Calculated properties

Task: estimate the r2SCAN ΔSCF on r2SCAN+rVV10 geometries result for a surface O atom (bonded to Si, and to Si of the adsorbate; 0.1 Å above the adsorbate-free surface's top heavy atom) beside the adsorbed product of the step O-SiMe2(NMe2)* + H → O-SiMe2* + HNMe2 (earlier: SiMe2(NMe2)2 binds at O-H and loses NMe2 as HNMe2) on low-cristobalite SiO₂ (101) facet terminated by single silanols at 4.9/nm² (θ = 0.61 nm⁻²) (remark: its lab check passed, but had no case like this; the product may have lower forms).
Answer: O 1s XPS binding energy referred to the vacuum level of the surface before adsorption and calibrated to a single measured peak 537.71 eV, EB(O 1s) − EB(substrate O 1s) -0.27 eV, initial-state contribution to the substrate-referenced oxygen 1s binding-energy shift -0.08 eV and final-state contribution to the O 1s core-level shift relative to the substrate peak -0.19 eV

Task: estimate the r2SCAN ΔSCF on r2SCAN+rVV10 geometries result for an O atom (in OH; bonded to H, and to 3 Ta of the surface) of reacted H2O (split into OH (on Ta) and H (on Ta)) on bare Ta(110) (coverage 0.81 per nm²) (remark: other products may be lower).
Answer: O 1s core-level binding energy (CLBE, Fermi-level reference, aligned to one measured peak) 532.75 eV

Task: estimate the PBEsol ΔSCF on r2SCAN+rVV10 geometries result for a surface O atom (bonded to H and Al, and to Mo of the adsorbate; donating 2 H bonds to O; 0.7 Å above the adsorbate-free surface's top heavy atom) beside intact adsorbed MoOCl4 on hydroxylated α-Al2O3(0001), with 15.3 bridging OH per nm² (coverage 0.73 per nm²) (remark: its lab check passed, but had no case like this; a bond of the surface opens; less sure, as electrons probably drifted into a level that the hole pulls down).
Answer: O 1s XPS binding energy referred to the vacuum level of the surface before adsorption and calibrated to a single measured peak 535.92 eV and EB(O 1s) − EB(substrate O 1s) 1.58 eV

Q: What does PBEsol ΔSCF on r2SCAN+rVV10 geometries give for an O atom (bonded to H and C, and to Ir of the surface) of intact adsorbed CF3COOH on uncovered (111) face of iridium (θ = 0.98 nm⁻²) (remark: its lab check passed, but had no case like this)?
A: The O 1s core-level binding energy (CLBE, Fermi-level reference, aligned to one measured peak) is 532.35 eV.

Q: What does r2SCAN ΔSCF on r2SCAN+rVV10 geometries give for a surface O atom (bonded to 2 Zr, and to B of the adsorbate; level with the adsorbate-free surface's top heavy atom) beside reacted B2H6 (rearranged) on clean (1̄11) face of ZrO₂ in the monoclinic phase (θ = 0.75 nm⁻²) (remark: its lab check passed, but had no case like this; other products may be lower)?
A: The O 1s XPS binding energy referred to the vacuum level of the surface before adsorption and calibrated to a single measured peak is 535.89 eV, the EB(O 1s) − EB(substrate O 1s) is 0.74 eV, the initial-state contribution to the substrate-referenced oxygen 1s binding-energy shift is 0.00 eV and the final-state contribution to the O 1s core-level shift relative to the substrate peak is 0.74 eV.

Q: What does r2SCAN ΔSCF on r2SCAN+rVV10 geometries give for an O atom (bonded to C and Hf) of intact adsorbed Hf(OMe)4 on bare Ru(0001) (coverage 0.99 per nm²) (remark: its lab check passed, but had no case like this; the hole is probably overscreened in this small cell)?
A: The O 1s core-level binding energy (CLBE, Fermi-level reference, aligned to one measured peak) is 531.32 eV.

Q: What does PBEsol ΔSCF on r2SCAN+rVV10 geometries give for a surface O atom (bonded to Hf, and to Hf of the adsorbate; level with the adsorbate-free surface's top heavy atom) beside the adsorbed product of the step O-H* + O-Hf(OMe)3* → (O)2Hf(OMe)2* + MeOH (earlier: Hf(OMe)4 monomer binds at O-H and loses OMe as MeOH) on hydroxylated monoclinic HfO2(-111), with 2.3 terminal OH and 2.3 bridging OH per nm² (coverage 0.76 per nm²) (remark: its lab check passed, but had no case like this; the product may have lower forms)?
A: The O 1s XPS binding energy referred to the vacuum level of the surface before adsorption and calibrated to a single measured peak is 534.69 eV and the EB(O 1s) − EB(substrate O 1s) is -0.66 eV.

Task: estimate the PBEsol ΔSCF on r2SCAN+rVV10 geometries result for a surface O atom (bonded to 2 Zn, and to Hf of the adsorbate; accepting an H bond from O; 1.7 Å below the adsorbate-free surface's top heavy atom) beside intact adsorbed HfCl4 on InGaZnO₄ (amorphous, 6.9 surface OH per nm²) (θ = 0.86 nm⁻²) (remark: its lab check passed, but had no case like this; one small patch, and a learned potential made the glass; the surface is metastable, as it has a lower form; a bond of the surface opens).
Answer: O 1s XPS binding energy referred to the vacuum level of the surface before adsorption and calibrated to a single measured peak 534.72 eV and EB(O 1s) − EB(substrate O 1s) 0.08 eV

Q: What does PBEsol ΔSCF on r2SCAN+rVV10 geometries give for a surface O atom (bonded to H and Al; accepting an H bond from O, donating an H bond to Cl; 0.1 Å below the adsorbate-free surface's top heavy atom) beside reacted HfCl4 (split into Cl3Hf (on O) and Cl (with no bond to the surface)) on AlN(0001) with 0.75 ML OH and 0.25 ML H₂O together capping every top Al atom (θ = 1.00 nm⁻²) (remark: its lab check passed, but had no case like this; the slab has an unscreened polarization field; the surface is metastable, as it has a lower form; the slab's own field lowers the top's lines by roughly 0.55 eV against the substrate's; other products may be lower)?
A: The O 1s XPS binding energy referred to the vacuum level of the surface before adsorption and calibrated to a single measured peak is 535.88 eV.

Task: estimate the r2SCAN ΔSCF result for an added O atom (bonded to 5 Ti at 2.10 to 2.24 Å; in the electrode's outer plane) at O on N's site (in the electrode's outer plane) in a stack of monoclinic HfO2(010) between TiN(001) electrodes with 3.7 more O per nm² (remark: atoms' shifts narrowly missed their lab check; one small model of the interface; the oxide's binding energies are probably too high).
Answer: O 1s core-electron binding energy (CEBE) from the Fermi level, with one-line calibration to experiment 530.63 eV

Q: What does HSE06 ΔSCF on r2SCAN+rVV10 geometries give for an O atom (in C2F3O2; bonded to C, and to Si of the surface) of reacted CF3COOH (split into C2F3O2 (on Si) and H (on N)) on amorphous Si3N4 with 4.3 NH2 and 4.3 NH per nm² (coverage 0.86 per nm²) (remark: its lab check passed, but had no case like this; one small patch, and a learned potential made the glass; the surface is metastable, as it has a lower form; other products may be lower)?
A: The O 1s XPS binding energy referred to the vacuum level of the surface before adsorption and calibrated to a single measured peak is 537.76 eV.

Q: What does PBEsol ΔSCF on r2SCAN+rVV10 geometries give for an O atom (in CO; bonded to C, and to W of the surface) of the adsorbed product of the step CoCp(CO)2 → Co(C5H5)(CO)* + CO* on uncovered (110) face of tungsten (θ = 0.88 nm⁻²) (remark: its lab check passed, but had no case like this; the product may have lower forms)?
A: The O 1s core-level binding energy (CLBE, Fermi-level reference, aligned to one measured peak) is 531.15 eV.